Computed values

formula	symmetry	system	method	remark	result
bare (110)-oriented molybdenum surface	-	surface Mo atom (bonded to 10 Mo, and to 2 O of the adsorbate; 0.1 Å above the adsorbate-free surface's top heavy atom) beside intact adsorbed SO2, adsorbate coverage of 0.89 per nm²	PBEsol ΔSCF on r2SCAN+rVV10 geometries	at best metastable, as a reacted form is lower	Mo 3d5/2 BE (vs. E$_F$, one-point calibration to experiment) 227.96 eV; binding energy offset of the molybdenum 3d5/2 photoemission peak from the substrate's own peak 0.06 eV
β-Si$_3$N$_4$(0001) covered with NH$_2$ (6.0 nm⁻²) and NH (6.0 nm⁻²)	-	band of the Si-N stretch of NH2 bonded to Si (one mode per cell) at the reacting site after the step N-H* + SiMe3Cl → N-SiMe2Cl* + CH4, simulation cell of 1.5 nm²	DFT-PBEsol	the product may have lower forms	mean bond length ⟨r⟩ of the stretching bonds 1.728 Å
thermal ALD of CuAl2 on Al/Cu-terminated θ-CuAl2(101) from [Cu(Me-amd)]2, then AlI3, then H2	-	doses: 10 Pa for 2 s then 100 Pa for 10 s then 100 Pa for 10 s, with 5 s purges, Me-amd: N,N'-dimethylacetamidinate	a mean-field microkinetic model on RPBE//rev-vdW-DF2 (worse than guessing on published processes)	this model missed its lab check; growth from the precursor alone may be false; the precursor already loosens a ligand as it lands; the model has no sink for the precursor's carbon, so any that stays limits growth; saturation is unsure, as dense layers rebuild the surface; etching; that may be false, as this functional puts deposition too far uphill; the amount may depend on the film's assumed reach; etching may be this functional's error	net growth per cycle of aluminum at a deposition temperature of 400 °C -6.0 atoms/nm²; net growth per cycle of copper at a deposition temperature of 400 °C -3.0 atoms/nm²
ordered Ga$_{0.125}$Al$_{0.875}$N	Cm	Sr$_{\mathrm{Al}}$ center, ordered compound, not a random alloy, Wyckoff site 2a, 4 × N at d$_{avg}$ = 1.90 Å	DD-RSH-CAM	a lower state may be missing; this method missed its lab check on levels	ZPL position for electron capture by a center of charge 0 4.00 eV; structural relaxation energy after a defect of charge 0 captures an electron 0.83 eV; average phonon energy for electron capture in charge state 0 69 meV; Huang–Rhys factor S (lower bound, electron capture, q = 0) 12.0; classical CC-diagram barrier to nonradiative electron trapping by a defect of charge 0 3.06 eV; emission peak energy for radiative electron capture in charge state 0 3.18 eV
reaction SiH4* → SiH3* + H* on Si-terminated tetragonal MoSi2(112) precovered with 3.6 (Cp) per nm²	-	A = 1.65 nm²	rev-vdW-DF2	this method missed its lab check on clean surfaces' barriers; the barrier may be too high, as the path starts above the reactants' lowest state; the layer rearranges into a higher form than its reference, and a lower one may exist; the search may have missed a lower arrangement of the layer	E$_{TS}$ − E$_{IS}$, with the adsorbed reactant as initial state 1.06 eV; transition-state energy referenced to the vapor-phase reactant 0.85 eV
rutile GeO2 (P42/mnm) with Si on 6.25% of the Ge sites (2.2×10²¹ cm⁻³)	-	periodic array of neutral dopants, at the undoped r2SCAN lattice, no spin-orbit coupling	DFT-r2SCAN	not checked against measurements	impurity potential seen by electrons 1.89 eV from E$_C$ at a crystal momentum transfer of 0.90 Å⁻¹ (rms matrix element × V$_{cell}$) 37 eV Å³
hydroxylated α-Al$_2$O$_3$(0001) surface bearing 15.3 bridging OH per nm²	-	reaction O-Al(iBu)2* + H2O → O-Al(iBu)(OH)* + isobutane (co-reactant's ligand exchange; following O-H* + Al(iBu)3 → O-Al(iBu)2* + isobutane; the grafted Al is bonded to one O and one OH of the surface), simulation cell of area 1.37 nm²	HSE06-D3(BJ)//r2SCAN+rVV10	-	slab LUMO energy relative to vacuum after the reaction step (any gaseous product removed) -0.96 eV
low-cristobalite SiO$_2$(101) with 4.9 single silanol groups per square nanometre	-	reaction O-Mn(iPr-amd)* + NH3 → O-Mn(NH2)* + HiPr-amd (co-reactant's ligand exchange; following O-H* + Mn(iPr-amd)2 → O-Mn(iPr-amd)* + HiPr-amd; the grafted Mn is bonded to one O and one OH of the surface; iPr-amd = N,N'-diisopropylacetamidinato), surface supercell of 1.63 nm²	r2SCAN+rVV10	not checked against measurements; includes a rearrangement after desorption; other bonds change too	ΔE$_{des}$ of the gaseous product -0.04 eV
TiN(001)/a-SiO$_2$/TiN(001) stack with 1.7 extra O atoms per nm²	-	Si atom (bonded to 1 H at 1.50 Å and 3 O at 1.60 to 1.71 Å; bonded to the added H; 2.6 Å into the amorphous SiO2 from the electrode's outer plane) at H on O's site (2.0 Å into the amorphous SiO2 from the electrode's outer plane) in a stack	PBEsol ΔSCF on r2SCAN geometries	atoms' shifts narrowly missed their lab check; one small model of the interface; the frozen core made Si's shifts 12% too large in test molecules	Si 2p CLS vs. the same atom with the defect absent -0.56 eV; Si 2p core-level shift in the initial-state approximation, with respect to the same atom in the absence of the defect -0.30 eV; final-state contribution to the Si 2p core-level shift relative to the same atom without the defect -0.26 eV
Al3Ir	P63/mmc	-	PBEsol + non-self-consistent spin-orbit coupling on rescaled r2SCAN geometries	not checked against measurements	bulk Sharvin conductance per unit area in the [11-20] direction at 300 K 0.267 ×10¹⁵ S/m²
S substituting for Si at the coincidence interface of tetragonal MoSi2(110) with Ti(0001)	-	substituting on the most compressed Si site, one solute atom per 0.71 nm², matched at 4:9 surface cells, rotated by 0.1°, Ti strained by 2.8% and 2.5%	DFT-r2SCAN	not checked against measurements; an idealized interface, with no sites tried inside the Ti; a lower structure may exist; a lower, rearranged form isn't counted	ΔE$_{seg}$ from a substitutional site in bulk MoSi$_2$ (negative = attractive) -1.64 eV
gas-phase abstraction Cu(hfac)(vtms) + CH3 → Cu(Si(CH2)(CH3)2(CHCH2))(hfac) + CH4	-	hfac: hexafluoroacetylacetonate, vtms: vinyltrimethylsilane, SiC5H12	PBE0-D3(BJ)//ωB97X-D3(BJ)	the same calculation in ωB97M-V missed its lab check on transition metals' reaction enthalpies	reaction enthalpy ΔH$_r$ (298 K) -13.6 kJ mol⁻¹
IrH(PF$_3$)$_4$* → IrH(PF$_3$)$_3$* + PF$_3$* on NH-precovered Ir(111) (5.6 NH/nm²)	-	A = 1.61 nm²	harmonic transition-state theory on RPBE//rev-vdW-DF2	the layer has a lower arrangement that the search missed; the barrier may be too high, as the path starts above the reactants' lowest state; the layer rearranges into a higher form than its reference, and a lower one may exist; the search may have missed a lower arrangement of the layer; a lower path, on which other bonds change too, may exist; only an estimate, as no saddle converged; may be too fast, as any rise to the separated fragments isn't counted; the reactant is unbound in this method, so this means little	log10 of the forward rate coefficient in s⁻¹ at 200 °C -9.4; log10 of the forward rate coefficient in s⁻¹ at 300 °C -5.8; log10 of the forward rate coefficient in s⁻¹ at 400 °C -3.3
4H-carborundum	P6$_3$mc	B$_{\mathrm{C}}$-S$_{\mathrm{C}}$ complex, 4H polytype, charge +1, on the C site with 4 Si at 1.89 Å and the C site with 4 Si at 1.88 to 1.90 Å, atom: B with 4 Si at 1.87 to 1.92 Å, part of the defect	r2SCAN ΔSCF	such values missed their lab check, which had only other elements	B 1s core-level binding energy shift relative to substitutional B on the Si site in charge state -1 -3.00 eV; initial-state term of ΔE$_B$(B 1s) (reference: B on the Si site, defect charge -1) -2.76 eV; B 1s XPS shift due to final-state effects (referenced to boron substituting for silicon in the -1 charge state) -0.24 eV
Pt(111)/amorphous Al$_2$O$_3$/Pt(111) stack	-	O atom (bonded to 3 Al at 1.83 to 1.91 Å; 4.1 Å into the amorphous Al2O3 from the electrode's outer plane) in a stack	PBEsol ΔSCF on r2SCAN geometries	atoms' shifts narrowly missed their lab check; one small model of the interface; the shift's zero is unsure by a few tenths of an eV	O 1s peak shift toward higher binding energy from the average position in a-Al$_2$O$_3$ at 3 to 5.5 Å from the metal surface -0.60 eV; initial-state component of the O 1s BE shift (vs. mean BE 3–5.5 Å from the metal in a-Al$_2$O$_3$) -0.46 eV; final-state contribution to the O 1s core-level shift relative to the mean line in amorphous Al$_2$O$_3$ 3 to 5.5 Å from the metal -0.14 eV
bare (010) surface of NiSi (space group Pnma, b < a and b < c)	-	C atom (bonded to N and 3 C) of intact adsorbed tBuNH2, adsorbate coverage of 0.89 per nm²	r2SCAN ΔSCF on r2SCAN+rVV10 geometries	not checked against measurements; the thin slab distorts; the surface is metastable, as it has a lower form	initial-state part of the C 1s shift (relative to C bonded to N and 3 C in gaseous tBuNH2, after adding the adsorbate-free surface's work function) 2.22 eV
non-crystalline In–Ga–Zn oxide with [In]:[Ga]:[Zn] = 3:2:1	-	O atom (of a hydroxyl; neighbours Ga at 1.86 Å (which has 5 O), Ga at 2.02 Å (5 O); H at 1.054 Å; 1.05 Å from the defect) at an O vacancy with two H 2.1 and 4.1 Å away (charge +2; as one H on metal and a hydroxyl; the missing O was bonded to 1 In and 2 Ga; the metals nearest to the vacant site are Ga at 2.4 Å, In at 2.5 Å, Ga at 2.6 Å, In at 3.2 Å and In at 3.3 Å)	HSE06 on r2SCAN geometries	such values missed their lab check; a learned potential made the glass; the sign means little, as η is near 1	NQCC C_Q for ¹⁷O 3.42 MHz; quadrupolar asymmetry parameter η$_Q$ 0.95
added indium atom in densified amorphous SiO$_2$	-	charge q = +1, average of all cells	DFT-r2SCAN	the glass is a bond-switching model	Bader charge of In in the initial state of the migration 0.92 e; total magnetic moment in the initial state of migration 0.0 Bohr magnetons; NN distance of In (initial state, IS, of the migration path) 2.70 Å; lattice strain energy of the amorphous network before the migration jump 0.29 eV
diamond cubic elemental silicon	Fd-3m	Ga$_{\mathrm{Si}}$-Ni$_{\mathrm{i}}$ complex, charge state -1	DFT-r2SCAN	such values missed their lab check; one k-point can split like atoms by about 0.3 eV; the frozen core may make Si's shifts 10 to 20% too large	initial-state Si 2p core-level binding-energy shift relative to the perfect crystal, averaged over 3 atoms 2.4 Å from the defect center -0.66 eV; initial-state Si 2p core-level binding-energy shift relative to the perfect crystal, averaged over 3 atoms 2.8 Å from the defect center -0.28 eV; initial-state Si 2p core-level binding-energy shift relative to the perfect crystal, averaged over 3 atoms 3.2 Å from the defect center -0.20 eV; initial-state Si 2p core-level binding energy shift relative to the pristine crystal for an atom 3.9 Å from the defect center -0.61 eV; initial-state Si 2p core-level binding-energy shift relative to the perfect crystal, averaged over 6 atoms 4.2 Å from the defect center -0.33 eV
amorphous In-Ga-Zn oxide (In:Ga:Zn = 1:3:6)	-	Zn atom (bonded to 4 O; 2.50 Å from the defect) at interstitial H (charge +1; as a hydroxyl; nearest metals Zn at 2.3 Å, Zn at 2.4 Å, Zn at 2.5 Å, Zn at 2.6 Å and In at 2.8 Å)	LAK on r2SCAN geometries	such values missed their lab check; a learned potential made the glass; includes a lasting rearrangement of the glass	C_Q (e²qQ/h) of ⁶⁷Zn -21.6 MHz
amorphous InZnO_x (In/Zn = 1/3)	-	O atom (bonded to 4 Zn; 3.46 Å from the defect) at interstitial H (charge -1; as H on metal; nearest metals Zn at 1.6 Å, In at 1.9 Å, Zn at 2.4 Å, Zn at 3.1 Å and Zn at 3.4 Å)	DFT-r2SCAN	such values missed their lab check; a learned potential made the glass; usually not the lowest form at this charge	NQCC C_Q for ¹⁷O 1.49 MHz; quadrupolar asymmetry parameter η$_Q$ 0.79
amorphous InGaZnO4 with 6.9 OH per nm²	-	band of the bend of OH bonded to Ga (mixed with the bend of OH bonded to two Zn; one mode per cell) at the reacting site before the step O-AlCl2* + H2O → O-AlCl(OH)* + HCl (earlier: AlCl3 monomer binds at O-H and loses Cl as HCl), 1.2 nm² cell	DFT-PBEsol	not checked against measurements; one small patch, and a learned potential made the glass; rough, from few k-points	IR band intensity per simulation cell (sum over both field directions parallel to the surface) 7.8 km/mol
the gas-phase oxidative addition MoHCp(CO)2 + CH4 → MoH2(CH3)Cp(CO)2	-	-	ωB97M-V//ωB97X-D3(BJ)	-	κ$_{Eckart}$ (highest TS, 100 °C) 1.6; κ$_{Eckart}$ (highest TS, 200 °C) 1.3; κ$_{Eckart}$ (highest TS, 300 °C) 1.2; κ$_{Eckart}$ (highest TS, 400 °C) 1.2
NbSi2	P6222	Li on Si's site	optB86b-vdW on r2SCAN geometries	not checked against measurements	heat of solution of lithium (references: bulk Li and bulk Si) 1.13 eV